| Formula | Symmetry | Case | Theory | Remark | Result |
|---|---|---|---|---|---|
| low-density amorphous InGaZnO₄ (5.24 g/cm³) | - | O atom (bonded to 2 Ga and 1 Zn; 2.87 Å from the defect) at an O vacancy holding one H (charge -1; as H on metal; the missing O was bonded to 1 Ga and 2 Zn; nearest metals Zn at 1.3 Å, Zn at 1.6 Å, Ga at 1.7 Å, In at 3.1 Å and Zn at 3.5 Å) | LAK on r2SCAN geometries | such values missed their lab check; a learned potential made the glass; metals trap two of the electrons, and in HSE06 such forms are almost never as stable as charge +1 | quadrupole coupling C_Q of ¹⁷O 4.74 MHz |
| polar o-Hf₀.₅Zr₀.₅O₂ with 6.25% of the cations replaced by Sn | - | cell and ions relaxed to zero stress, single Hf₁₅Zr₁₅Sn₂O₆₄ SQS cell | r2SCAN+rVV10 | - | volume per cation site 33.51 Å³; mean polar displacement of the anions from their fluorite sites 0.281 Å |
| gas-phase reaction SnHI3 → SnI3 + H | - | - | PBE0-D3(BJ) | - | bond dissociation enthalpy at 298 K 249.4 kJ/mol; reaction entropy at 298 K and 1 bar 119 J/(mol K) |
| (0001) face of ruthenium with 25% of its hcp hollows filled by oxygen in a 2×2 superstructure | - | Ru atom (in C10H9Ru; bonded to 10 C) of the adsorbed product of the step RuCp2 → C10H9Ru* + H* (RuCp2 dissociates at a C-H bond of a ring), at a coverage of 0.99/nm² | r2SCAN on r2SCAN+rVV10 geometries | the product may have lower forms | Bader charge of Ru (ground state) 0.65 e; Bader charge of Ru (with the core hole, counting its charge) 0.38 e; adsorbate's gain of Bader electrons with the core hole (which overstates the charge transfer) 0.69 |
| borophosphosilicate glass (Si₂₈B₆P₄O₇₅, B:P:Si = 3:2:14) | - | one H2O molecule, site: bottleneck of one cell, ring atoms: 6 Si, 1 B, 1 P, 8 O, center to nearest atom of undisturbed glass: 2.13 Å, closest contact: H–O 1.77 Å | rev-vdW-DF2 on r2SCAN+rVV10 geometries | not checked against measurements; the glass is a bond-switching model; a lower path may be missing | barrier to permeation (highest point of the easiest path through the glass, relative to the free gas) 0.08 eV; barrier to diffusion (highest point of the easiest path through the glass, relative to the lowest site) 1.02 eV |
| the gas-phase reaction MoF5(NMe2) → MoF5 + NMe2 | - | - | a collision-limit estimate on CCSD(T)//PBE0-D3(BJ) | not checked against measurements | log10 of an upper bound on the high-pressure rate constant in s⁻¹ (200 °C) -4.3; log10 of an upper bound on the high-pressure rate constant in s⁻¹ (300 °C) -0.1; log10 of an upper bound on the high-pressure rate constant in s⁻¹ (400 °C) 2.9 |
| beta-Ga2O3 | C2/m | P on O's site, charge 0, spin 1/2, on the O site with 3 Ga at a mean 1.91 Å, about Cs symmetry, nucleus: Ga with 3 O at 1.83 to 1.84 Å and 1 P at 2.20 Å, 2.2 Å from the atom with the most spin | hybrid DFT (HSE06) | this charge is never the stable one; the isotropic part lacks core polarization | principal ⁶⁹Ga hyperfine value (smallest in size) -46.0 MHz; principal ⁶⁹Ga hyperfine value (middle in size) -56.9 MHz; principal ⁶⁹Ga hyperfine value (largest in size) -60.6 MHz |
| niobium | Im3̄m | unsupported (100) film with a thickness of 2.99 nm, made, 18-atomic-layer-thick film | DFT (r2SCAN) | - | density of states at the Fermi level 1.22 states/(eV atom) |